Simulation summary

| crystal | symmetry | case | expt. | method | remark | result |
|---|---|---|---|---|---|---|
| V4KS8 | R3m, rhombohedral | (10-14) face | - | r2SCAN meta-GGA | - | surface energy 0.2 J/m² |
| Al2CoTi2Si | Cmcm, orthorhombic | - | - | r2SCAN meta-GGA | - | shear modulus 117 GPa; Young's modulus 277 GPa |
| BiNaKS2 | Pc, monoclinic | - | - | DD-r2SCANH with spin-orbit coupling | - | calculated band gap 2.4 eV |
| MoTiCu4Cs2Te4Se4 | C2, monoclinic | point defect V_Cu^×, in the copper-rich limit | - | r2SCAN meta-GGA | - | formation energy 1.2 eV |
| ZnPr2O4 | P42/ncm, tetragonal | - | - | HSEsol | 4f moments left out | magnetic moment 0.0 μB per atom |
| IrNiBa2O6 | P-6m2, hexagonal | - | - | r2SCAN+U | - | mass that the first step gives off as O2 3.6 % |
| PtNi2Co3 | C2, monoclinic | double counting: fixed, kelvin: 600 | - | r2SCAN+DMFT at 600 K with a fixed double counting | - | magnetic ions' share of the states at the poorer edge of the gap by DMFT, taken as 0 if there is no gap or a wide band sets it 0.00 % |
| AlCoGe | Pnma, orthorhombic | (101) face, spin-paired calculation | - | r2SCAN meta-GGA | - | surface energy 1.2 J/m² |
| Ag2BiCl2F3 | P-1 | (001) surface | - | r2SCAN meta-GGA | - | ionization energy 6.3 eV |
| Cu14Ni15TiH16 | P4, tetragonal | - | - | r2SCAN meta-GGA | - | bulk modulus 186 GPa |
| PbP2O7 | P-1 | - | - | r2SCAN+rVV10 | - | density 4.69 g/cm³; energy above competing phases 36 meV/atom; cohesive energy 4.96 eV/atom |
| ReBa2TlO6 | I4/m, tetragonal | - | - | r2SCAN meta-GGA | - | magnetic moment 0.0 μB per atom |
| AlNiAu2 | P4mm, tetragonal | - | - | r2SCAN meta-GGA | - | shear modulus 33 GPa; Young's modulus 94 GPa |
| Fe3GaSe2 | P63/mmc | - | - | r2SCAN meta-GGA | - | volume 19 Å³ per atom |
| Ga2Li5C12 | P-3m1, trigonal | - | - | r2SCAN+rVV10 | - | magnetic moment 0.0 μB per atom |
| ζ-niobium pentoxide | - | - | Nb2O5 (phase not stated): formation enthalpy -455.2 kcal/mol, or -2.82 eV/atom (298 K, combustion calorimetry) | r2SCAN+rVV10 | - | formation energy -2.9 eV per atom |
| Al2Te2Se | Cmc21, orthorhombic | - | - | optB88-vdW | - | formation energy -0.6 eV per atom |
| Ba28In24OSe19 | Cm | - | - | r2SCAN+rVV10 | - | formation energy -1.6 eV per atom |
| Al3Ga4Zn2Ni9 | P31m, trigonal | - | - | r2SCAN meta-GGA | - | volume 12 Å³ per atom |
| AlMnCaO4 | Pnma, orthorhombic | - | - | r2SCAN meta-GGA | the magnetic order is undecided | magnetic moment 0.6 μB per atom |
| Be3TaN3 | P-6m2 | - | - | r2SCANh | - | volume 8 Å³ per atom |
| Ta4C3N | Pm-3m | - | - | HSEsol | - | formation energy -0.8 eV per atom |
| Al13Cu2Ni12Ge2 | P-3m1, trigonal | (0001) face, spin-paired calculation | - | r2SCAN meta-GGA | - | work function 5.1 eV |
| Cd6InO8 | Fm-3m | - | - | r2SCAN meta-GGA | - | formation energy -1.2 eV per atom |
| Ga3YTe6 | P-31c, trigonal | (3-1-21) face | - | r2SCAN+rVV10 | - | surface energy 0.3 J/m² |
| Mg4Ge2Te3 | P63/mmc, hexagonal | (11-21) face | - | r2SCAN+rVV10 | - | surface energy 0.6 J/m² |
| Rb4Mo14N21 | P-6 | - | - | r2SCAN meta-GGA | - | density 6.57 g/cm³; energy above competing phases 61 meV/atom; cohesive energy 5.19 eV/atom; states at Fermi level 0.34 per eV per atom |
| molybdenum trioxide (MoO3) | R3c, rhombohedral | (11-23) face | - | r2SCAN meta-GGA | - | surface energy 0.6 J/m² |
| CuLiO2 | P-1, triclinic | - | - | r2SCAN+U | - | magnetic moment 0.0 μB per atom |
| cerium gallate (CeGaO3) | Pnma, orthorhombic | - | - | r2SCAN+U | - | formation energy -3.0 eV per atom |
| Th12AlCs23Se36 | Cm, monoclinic | - | - | HSEsol | - | calculated band gap with spin-orbit coupling 1.40 eV; density 5.43 g/cm³; energy above competing phases 22 meV/atom |
| Lu2MgHfN4 | I4/mmm | - | - | an optimally tuned hybrid (PBE-based, with a spin-orbit correction) | - | calculated excess of the least direct gap over the band gap, by the optimally tuned hybrid 0.00 eV |